hexagonal gallium(III) nitride, indium on the gallium site adjacent to fluorine on the nitrogen site, most stable geometry for each charge state; HSE06 (remark: not checked against measurements); lowest principal value of the force dipole tensor at defect charge q = 0 (positive when it dilates the crystal) 7.2 eV; intermediate principal elastic dipole component, charge 0 (sign convention: positive = expansive) 15.9 eV; highest principal component of the elastic dipole tensor, P_max (charge state 0, positive for expansion of the host) 18.4 eV
wurtzite aluminium nitride (space group P6₃mc, no. 186), zinc on the aluminum site adjacent to magnesium on the aluminum site, most stable geometry for each charge state; HSE06 (remark: not checked against measurements); lowest principal value of the force dipole tensor at defect charge q = 0 (positive when it dilates the crystal) 8.4 eV; intermediate principal elastic dipole component, charge 0 (sign convention: positive = expansive) 11.7 eV; highest principal component of the elastic dipole tensor, P_max (charge state 0, positive for expansion of the host) 16.6 eV
monoclinic hafnium dioxide (space group P2₁/c, no. 14), yttrium on the hafnium site adjacent to carbon on the oxygen site, most stable geometry for each charge state; HSE06 (remark: the supercell may bias an open shell's anisotropy; not checked against measurements); lowest principal value of the force dipole tensor at defect charge q = 0 (positive when it dilates the crystal) 5.4 eV; intermediate principal elastic dipole component, charge 0 (sign convention: positive = expansive) 12.7 eV; highest principal component of the elastic dipole tensor, P_max (charge state 0, positive for expansion of the host) 20.5 eV
rutile SnO2 (space group P42/mnm), Pd on Sn's site, in its lowest form at each charge; HSE06 (remark: not checked against measurements); lowest principal value of the force dipole tensor at defect charge q = 0 (positive when it dilates the crystal) -7.0 eV; intermediate principal elastic dipole component, charge 0 (sign convention: positive = expansive) -6.4 eV; highest principal component of the elastic dipole tensor, P_max (charge state 0, positive for expansion of the host) -5.2 eV
3C-gallium(III) phosphide, mercury on the gallium site, most stable geometry for each charge state; HSE06 (remark: not checked against measurements); lowest principal value of the force dipole tensor at defect charge q = 0 (positive when it dilates the crystal) 0.3 eV; intermediate principal elastic dipole component, charge 0 (sign convention: positive = expansive) 6.9 eV; highest principal component of the elastic dipole tensor, P_max (charge state 0, positive for expansion of the host) 6.9 eV
α-quartz SiO2 (space group P3221), C on O's site next to Sn on Si's site, in its lowest form at each charge; DD-r2SCAN (remark: the spin is unsure; not checked against measurements); lowest principal value of the force dipole tensor at defect charge q = 0 (positive when it dilates the crystal) 0.8 eV; intermediate principal elastic dipole component, charge 0 (sign convention: positive = expansive) 4.6 eV; highest principal component of the elastic dipole tensor, P_max (charge state 0, positive for expansion of the host) 10.5 eV
BN (space group F-43m), C on B's site next to Si on B's site, in its lowest form at each charge; r2SCAN (remark: not checked against measurements); lowest principal value of the force dipole tensor at defect charge q = 0 (positive when it dilates the crystal) 7.4 eV; intermediate principal elastic dipole component, charge 0 (sign convention: positive = expansive) 16.1 eV; highest principal component of the elastic dipole tensor, P_max (charge state 0, positive for expansion of the host) 37.2 eV
rock-salt tantalum monocarbide (space group Fm3̄m, no. 225), tantalum vacancy adjacent to copper on the tantalum site, minimum-energy geometry along the jump path; PBEsol (remark: a rival form or path lies close; not checked against measurements); algebraically smallest eigenvalue of Pij, the elastic dipole tensor (positive if the crystal expands) -9.2 eV; intermediate eigenvalue of the elastic dipole tensor (positive for lattice expansion) -6.6 eV; largest principal value of the elastic dipole tensor (positive for lattice expansion) -6.3 eV